Simulation summary

DFT-PBEsol gives AlBiO6Sc2 in Cm a formation enthalpy of -2.79 eV atom⁻¹.
MACE-MPA-0 (machine-learned potential) predicts that BaCaHf2O6 in P4/mmm has a formation enthalpy of -3.47 eV atom⁻¹.
DFT-PBE predicts that ordered In0.5Al0.5Sb0.25P0.25As0.5 in P1 (ordered, space group P1, 67% unlike pairs) has a formation enthalpy of -0.29 eV atom⁻¹.
PET-OMAD-S+D3(BJ) (machine-learned potential) gives AlB3Ga2N6 in P-6 a formation enthalpy of -0.72 eV atom⁻¹.
r²SCAN+D3(BJ) predicts that As2Cl2TaW in P-6m2 has a formation enthalpy of -0.10 eV atom⁻¹.
LAK predicts that NiPdPtSi in Pmc21 (remark: doubtful: it includes the strain energy of another functional's geometry) has a formation enthalpy of -0.24 eV atom⁻¹.
PW91 gives MoN2Nb in P-3m1 (remark: doubtful: it includes the strain energy of another functional's geometry) a formation enthalpy of -0.75 eV atom⁻¹.
DFT (LDA) predicts that SbBAs2 in P-3m1 has a formation enthalpy of 0.27 eV atom⁻¹.
DFT-PBE predicts that B2NP in R3m (remark: doubtful: it includes the strain energy of another functional's geometry) has a formation enthalpy of -0.26 eV atom⁻¹.
DFT-r2SCAN gives Al2GeO7Si in Cm a formation enthalpy of -2.82 eV atom⁻¹.
DFT-r2SCAN predicts that gallium antimonide in Pa-3 (remark: doubtful: it includes the strain energy of another functional's geometry) has a formation enthalpy of -0.10 eV atom⁻¹. In experiments on GaSb (F-43m), the formation enthalpy is -43.9 kJ/mol (298 K).
DFT-PBEsol gives Au5Br4H in I4/mmm (remark: doubtful: it includes the strain energy of another functional's geometry) a formation enthalpy of 0.00 eV atom⁻¹.
PBE+U gives Ca2O8PbV2 in R3m a formation enthalpy of -2.65 eV atom⁻¹.
DFT-PBEsol predicts that LiNi3Cu3Sn in Amm2 has a formation enthalpy of -0.06 eV atom⁻¹.
DFT-PBE gives Cd2MgO4Sn in P4mm a formation enthalpy of -1.26 eV atom⁻¹.
DFT-r2SCAN gives ordered Y3Sc0.5In0.5N4 in R-3m a formation enthalpy of -1.77 eV atom⁻¹.
revTPSS gives O6Pb2SnZr in P4/mmm (remark: doubtful: it includes the strain energy of another functional's geometry) a formation enthalpy of -1.96 eV atom⁻¹.
SevenNet-0 (machine-learned potential) predicts that Mg2Bi in P6/mmm (remark: doubtful: it relaxed to a cell whose proportions differ from the given one's by over 8%) has a formation enthalpy of 0.04 eV atom⁻¹.
MACE-MPA-0 (machine-learned potential) gives C4MoNbTi2 in Cmm2 a formation enthalpy of -0.22 eV atom⁻¹.
WC predicts that CaO6PbSn2 in Amm2 (remark: doubtful: it includes the strain energy of another functional's geometry) has a formation enthalpy of -1.80 eV atom⁻¹.
revPBE predicts that HfS8V2W in P2/m (remark: doubtful: it includes the strain energy of another functional's geometry) has a formation enthalpy of -0.65 eV atom⁻¹.
DFT-PBEsol predicts that 6H-SiC in P63mc has a formation enthalpy of -0.27 eV atom⁻¹. In experiments on it, the formation enthalpy is -65.2 kJ/mol (6H, 298 K).
PW91 gives BrCd4PTe2 in Pmm2 a formation enthalpy of -0.39 eV atom⁻¹.
PET-MAD-S 1.6+D3(BJ) (machine-learned potential) predicts that AsBGaN in P-6m2 has a formation enthalpy of 0.04 eV atom⁻¹.
SevenNet-0 (machine-learned potential) predicts that AgIn2N in P4/mmm has a formation enthalpy of 0.69 eV atom⁻¹.
DFT-PBE predicts that HfN2Ta in P4/nmm has a formation enthalpy of -1.24 eV atom⁻¹.
MACE-MPA-0 (machine-learned potential) predicts that CaSeTeZn in P3m1 has a formation enthalpy of -1.10 eV atom⁻¹.
DFT-PBE gives GeSnSe4 in Imma a formation enthalpy of -0.20 eV atom⁻¹.
DFT-PBEsol gives lithium niobate in Amm2 a formation enthalpy of -2.58 eV atom⁻¹. Measurements on LiNbO3 (R3c) find a formation enthalpy of -1338 kJ/mol.
PBE+D3(BJ) gives ordered W0.25Mo0.75S2 in P-6m2 a formation enthalpy of -0.99 eV atom⁻¹.
DFT-PBE predicts that CdMnTe2 in R3m (remark: not the ground state) has a formation enthalpy of -0.27 eV atom⁻¹.
r²SCAN+SOC predicts that Ge5PbSi4 in I-4m2 (remark: doubtful: it includes the strain energy of another functional's geometry) has a formation enthalpy of 0.12 eV atom⁻¹.